DFT results

According to DFT-PBEsol, MgBeZn2Te4 [R3m] (biaxially strained by -2.4% in the (10-10) plane, cell otherwise fixed) has a strain-induced change in total energy of 12.05 meV per atom and a direction-averaged in-plane stress σ_ip (positive for tension) of -3.057 GPa.
At the DFT-PBEsol level, AlGa3Te4 [Pm-3m] shows a near-Fermi-level density of states (DOS, window half-width ≈ 0.4 eV) of 0.379 states/eV per atom.
According to DFT-PBEsol, Hf6PtAl2 [P-62m] (under 2 GPa) has a volume of 19.4 Å3/atom.
At the BLYP level, CaCuNiP2 [I-4m2] shows a ΔH_f of -0.67 eV per atom.
According to DFT-PBEsol, Sc4La3BiO12 [P1] has a volume of 13.2 Å3/atom.
According to optB88-vdW, Cu2In [Cmcm] has a volume of 15.6 Å3/atom.
At the DFT-HSE06 level, TiSiO4 [I41md] shows an electron effective mass of 2.04 m₀.
At the DFT-HSE06 level, CsSrIrH6 [F-43m] shows an electron effective mass of 0.90 m₀.